- Cd4S3Se (R3m, No. 160), substitutional aluminum impurity at the cadmium site (site 1 of 8), 1 in 24: HSE06 calculated occupied-unoccupied gap 0.000 eV
- In6GaAs2Sb5 (R3m), Al substituting for In (site 4 of 6), 16.7% Al: r²SCANh calculated occupied-unoccupied gap 0.019 eV
- Nb2CSTe (P3m1, No. 156), substitutional bismuth impurity at the tellurium site, 1 in 7: HSE06+D3(BJ) calculated occupied-unoccupied gap 0.000 eV
- CaSn4Se5 (Immm, No. 71), substitutional bismuth impurity at the tin site (site 2 of 2), 1 in 12: HSE06 calculated occupied-unoccupied gap 0.000 eV
- Al7P6As (R3m, No. 160), neutral missing phosphorus atom (site 5 of 6), 56-atom cell: PBEsol0 calculated occupied-unoccupied gap 0.000 eV
- Fr2NaTlCl6 (Fm-3m): mTASK calculated occupied-unoccupied gap 3.329 eV
- Cs2LiCoC6N6 (Fm-3m, No. 225), neutral missing nitrogen atom, 32-atom cell: HISS calculated occupied-unoccupied gap 3.093 eV, net spin magnetisation per cell 1 μ_B, largest local spin magnetic moment μ_spin 0.561 μ_B
- YScN2 (R3m, No. 160): SG4 calculated occupied-unoccupied gap 0.000 eV
- Mg2RhBiO6 (R3, No. 146), substitutional cobalt impurity at the rhodium site, 1 in 4: HSE06 calculated occupied-unoccupied gap 1.215 eV
- SnGeBi4Te8, substitutional antimony impurity at the bismuth site (site 1 of 2) in a sheet, 12.5% Sb: r²SCAN+SOC calculated occupied-unoccupied gap 0.150 eV
- InAl4P2As3 (I-4m2, No. 119), substitutional zinc impurity at the indium site, 1 in 5: r²SCAN0 calculated occupied-unoccupied gap 0.000 eV, net spin magnetisation per cell 1 μ_B, largest local spin magnetic moment μ_spin 0.076 μ_B
- WMoS2Se2 (P-6m2), neutral Mo-on-W antisite (next to 6 S), 36-atom cell: r²SCAN+D3(BJ)-ATM calculated occupied-unoccupied gap 0.143 eV
- AgSn2As3 (Cc, No. 9), substitutional sulfur impurity at the arsenic site (site 1 of 3), 1 in 18: PBEsol calculated occupied-unoccupied gap 0.000 eV
- Ga3Al3P5Sb (P3m1, No. 156): r2SCAN calculated occupied-unoccupied gap 0.118 eV
- SrCuCrS3 (P21/m, No. 11), neutral missing strontium atom, 24-atom cell: SOGGA (remark: doubtful: the moment doesn't fit the electron count, so bands are partly filled on this k-mesh) calculated occupied-unoccupied gap 0.000 eV
- CdHg3STe3 (Amm2, No. 38), substitutional arsenic impurity at the sulfur site, 1 in 4: PBEsol calculated occupied-unoccupied gap 0.000 eV